crystal; system; method; remark; result
B diffusion along the coincidence interface of Rh(111) with N-terminated wurtzite AlN(000-1); matched at 4:3 surface cells, rotated by 30°, AlN strained by -0.1% and -0.1%; RPBE; "the same calculation in r2SCAN missed its lab check; an idealized interface"; segregation energy from the Rh lattice interior, most stable bulk site as reference (negative = stable segregation) -0.35 eV
Ta at the Σ3 (112)[1-10] symmetric tilt grain boundary in fcc Rh; 1.41 solute atoms per nm²; RPBE; "the same calculation in r2SCAN missed its lab check; the solute's site lies off the boundary plane"; segregation energy at the most stable site, relative to the most stable site in bulk Rh (negative = bound) 0.08 eV